DFT results

| Compound | Space group | System | Theory | Remark | Result | observed |
|---|---|---|---|---|---|---|
| BeSnSb2 | I-42d, No. 122 | - | strained cells' levels (r²SCAN, without spin-orbit coupling) | - | deformation potential constant for holes 2.3 eV | - |
| GaAlTe3 | Cc, No. 9 | - | r2SCAN meta-GGA | - | λ (r2SCAN, electron doping of 0.05 e/atom) 1.066; logarithmic moment ω_log of the r2SCAN Eliashberg spectral function at a doping level of 0.05 e⁻/atom 6.7 meV; superconducting critical temperature T_c at an electron doping of 0.05 per atom (anisotropic theory, r2SCAN) 6.2 K; SC transition temperature (r2SCAN, electron-doped, 0.05 e⁻/atom) 6.0 K | - |
| Sr6ScAl(BO3)6 | R-3, No. 148 | - | r²SCANh, of the electrons alone, at long wavelengths | - | birefringence 0.016; RI 1.729 | - |
| L11 NiCu | R-3m | - | Meep, on r²SCAN | - | wire-grid polarizer extinction ratio at 248 nm 20.0 dB; wire-grid transmission for the passed polarisation at 248 nm 44 % | - |
| Hg2PbGeP4 | I-4, No. 82 | temperature: 300 | Boltzmann equation in PET-MAD, on a structure that the potential relaxed and DFT didn't | - | orientationally averaged κ_ph at T = 300 K from the BTE with MLIP force constants 2.80 W m-1 K-1; κ_ph at 300 K along the most thermally conductive direction, from the BTE using a machine learning potential (MLP) 2.92 W m-1 K-1; smallest eigenvalue of κ_lat (ML potential, phonon BTE, T = 300 K) 2.56 W m-1 K-1; max/min LTC anisotropy at 300 K (MLIP-BTE) 1.14; orientation-averaged phonon thermal conductivity at 300 K excluding phonon-isotope scattering (BTE with MLIP force constants) 2.82 W m-1 K-1; MLIP-predicted mean relative line width of the phonon modes at 300 K from the Peierls-Boltzmann equation 1.28 % | - |
| Zn3WN4 | Pmn2_1, No. 31 | - | Boltzmann equation in r²SCAN | - | relative coherence contribution to the lattice thermal conductivity at 300 K (BTE, r2SCAN) 0.48 %; highest-to-lowest directional ratio of lattice thermal conductivity κ_l at 300 K obtained by solving the BTE with r2SCAN force constants 1.25; r2SCAN phonon thermal conductivity κ_ph in the direction of poorest heat conduction at 300 K 33.2 W m-1 K-1; average phonon linewidth-to-frequency ratio at 300 K from the Boltzmann transport equation with r2SCAN 0.57 %; average lattice thermal conductivity at 300 K from the Boltzmann transport equation with r2SCAN 37.12 W m-1 K-1 | - |
| CaLa2Cu2O6 | I4/mmm, No. 139 | - | r²SCAN+U with the gap of HSE06, with independent particles | - | k (film, λ = 193 nm) 0.41; real part of the film's complex refractive index at 193 nm 2.47 | - |
| InSn2S4 | Cmmm, No. 65 | - | r2SCAN meta-GGA | - | magnetic moment 0.00 μB/atom | - |
| scandium monobromide | R-3m, No. 166 | (0001) surface plane | r²SCAN+D4 | - | E_vac − E_F 4.01 eV | - |
| CePd5Ag2 | I4/mmm, No. 139 | - | Ziman's formula (on r²SCAN's electron-phonon coupling, with PBEsol's spin-orbit correction) | - | phonon-limited TCR at 300 K (r2SCAN, including any SOC correction) 0.348 % per K | - |
| theta-alumina | C2/m, No. 12 | - | HSE06 hybrid DFT | - | theoretical bandgap 6.57 eV | band gap = 7.4 eV (θ) |
| AgIn5S8 | R-3m, No. 166 | - | r²SCAN+rVV10 | - | G-modulus 23 GPa; E 63 GPa | - |
| Ba2SiTe4 | P2_1/m, No. 11 | - | HSE06 hybrid DFT | without LO-TO splitting | highest phonon wavenumber at q = 0 (without LO–TO splitting) 372 cm^-1 | - |
| lanthanum silver oxysulfide | P4/nmm, No. 129 | temperature: 900, bands: hse06, carriers: holes, doping: 19 | strained cells' stresses (r²SCAN) | - | P-wave modulus M as provided to AMSET 130 GPa | - |
| Bi2O3 | P-421c | - | HSE06 hybrid DFT | - | formation energy -1.10 eV/atom | Bi2O3 (monoclinic, P21/c): formation enthalpy = -574 kJ/mol (298 K) |
| Cd3Te2S | P3m1, No. 156 | - | r²SCAN+rVV10 | - | κ_ph,a (300 K, r2SCAN BTE) 3.24 W m-1 K-1; b-axis κ_l at T = 300 K obtained by solving the BTE with the r²SCAN functional 3.24 W m-1 K-1; c-axis lattice thermal conductivity at 300 K from the Boltzmann transport equation with r2SCAN 2.85 W m-1 K-1; mean free path above which phonons carry half of the heat at 300 K (Boltzmann transport, r²SCAN) 73.7 nm; isotropic average of the lattice thermal conductivity tensor at 300 K without isotopic disorder (phonon Boltzmann equation, r2SCAN meta-GGA) 3.14 W m-1 K-1; four-phonon scattering fraction for heat-carrying modes at 300 K from the Boltzmann transport equation with r2SCAN 32.0 % | - |